First-principles data

ZrSe₂S in #11 was studied in HSE06+SOC, where its Seebeck coefficient at zero doping and 600 K with 1/τ(E) ∝ DOS(E) equals -1042 μV/K and its Seebeck coefficient at zero doping and 900 K with 1/τ(E) ∝ DOS(E) equals -712 μV/K.

Within HSE06+SOC, CuCd₂GaS₄ in #8 is found to have a Seebeck coefficient at zero doping and 600 K with 1/τ(E) ∝ DOS(E) of -936 μV/K and a Seebeck coefficient at zero doping and 900 K with 1/τ(E) ∝ DOS(E) of -620 μV/K.

Ba₅ZrN₄F₂ in #38 was studied in r2SCAN+SOC (remark: The undoped crystal's own electrons and holes change the coefficient by 10 μV/K or more up to 10¹⁸ per cm³ at 900 K, and the second set's often at heavier doping and lower temperature too. Those values hang on the gap, and on giving electrons and holes the same relaxation time. r2SCAN usually makes a gap too narrow. HSE06 gives these bands a gap of 1.81 eV), where its Seebeck coefficient at zero doping and 900 K with 1/τ(E) ∝ DOS(E) equals -675 μV/K.

Within r2SCAN+SOC, Ca₃SnF₂ in #63 (remark: The undoped crystal's own electrons and holes change the coefficient by 10 μV/K or more up to 10¹⁸ per cm³ at 900 K, and the second set's often at heavier doping and lower temperature too. Those values hang on the gap, and on giving electrons and holes the same relaxation time. r2SCAN usually makes a gap too narrow. HSE06 gives these bands a gap of 1.39 eV) is found to have a Seebeck coefficient at zero doping and 600 K with 1/τ(E) ∝ DOS(E) of -681 μV/K and a Seebeck coefficient at zero doping and 900 K with 1/τ(E) ∝ DOS(E) of -490 μV/K.

LiNdGe in #189 was studied in r2SCAN+SOC (remark: The undoped crystal's own electrons and holes change the coefficient by 10 μV/K or more up to 10²⁰ per cm³ at 300 K, up to 10²⁰ at 600 K and up to 10²¹ at 900 K, and the second set's often at heavier doping and lower temperature too. Those values, of which some even have their sign reversed, hang on the overlap, and on giving electrons and holes the same relaxation time. r2SCAN can close a real gap. In the DFT code and without spin-orbit coupling, HSE06 gives these bands no gap), where its Seebeck coefficient at zero doping and 300 K with 1/τ(E) ∝ DOS(E) equals -62 μV/K, its Seebeck coefficient at zero doping and 600 K with 1/τ(E) ∝ DOS(E) equals -53 μV/K and its Seebeck coefficient at zero doping and 900 K with 1/τ(E) ∝ DOS(E) equals -44 μV/K.

TlDySe₂ in #166 was studied in HSE06, where its Seebeck coefficient at zero doping and 900 K with 1/τ(E) ∝ DOS(E) equals 925 μV/K.

Within HSE06+SOC, Ba₂GaGeN in #11 is found to have a Seebeck coefficient at zero doping and 300 K with 1/τ(E) ∝ DOS(E) of 207 μV/K, a Seebeck coefficient at zero doping and 600 K with 1/τ(E) ∝ DOS(E) of 148 μV/K and a Seebeck coefficient at zero doping and 900 K with 1/τ(E) ∝ DOS(E) of 117 μV/K.

Within HSE06+SOC, Cs₃AuGe₄ in #59 is found to have a Seebeck coefficient at zero doping and 600 K with 1/τ(E) ∝ DOS(E) of -532 μV/K and a Seebeck coefficient at zero doping and 900 K with 1/τ(E) ∝ DOS(E) of -330 μV/K.

TiRhAs in #62 was studied in r2SCAN+SOC (remark: The undoped crystal's own electrons and holes change the coefficient by 10 μV/K or more up to 10²¹ per cm³ at 300 K, up to 10²¹ at 600 K and up to 10²¹ at 900 K, and the second set's often at heavier doping and lower temperature too. Those values hang on the overlap, and on giving electrons and holes the same relaxation time. r2SCAN can close a real gap. HSE06 gives these bands no gap), where its Seebeck coefficient at zero doping and 300 K with 1/τ(E) ∝ DOS(E) equals -41 μV/K, its Seebeck coefficient at zero doping and 600 K with 1/τ(E) ∝ DOS(E) equals -37 μV/K and its Seebeck coefficient at zero doping and 900 K with 1/τ(E) ∝ DOS(E) equals -26 μV/K.

Ba₅As₂OS in #36 was studied in r2SCAN+SOC (remark: The undoped crystal's own electrons and holes change the coefficient by 10 μV/K or more up to 10¹⁸ per cm³ at 900 K, and the second set's often at heavier doping and lower temperature too. Those values hang on the gap, and on giving electrons and holes the same relaxation time. r2SCAN usually makes a gap too narrow. HSE06 gives these bands a gap of 1.12 eV), where its Seebeck coefficient at zero doping and 600 K with 1/τ(E) ∝ DOS(E) equals -119 μV/K and its Seebeck coefficient at zero doping and 900 K with 1/τ(E) ∝ DOS(E) equals -159 μV/K.

LiLaGe2 in Pnma was studied in HSE06+SOC, where its Seebeck coefficient at zero doping and 300 K with 1/τ(E) ∝ DOS(E) equals 5 μV/K, its Seebeck coefficient at zero doping and 600 K with 1/τ(E) ∝ DOS(E) equals -3 μV/K and its Seebeck coefficient at zero doping and 900 K with 1/τ(E) ∝ DOS(E) equals -8 μV/K.

Within HSE06+SOC, HfTiS₄ in #12 is found to have a Seebeck coefficient at zero doping and 600 K with 1/τ(E) ∝ DOS(E) of 320 μV/K and a Seebeck coefficient at zero doping and 900 K with 1/τ(E) ∝ DOS(E) of 292 μV/K.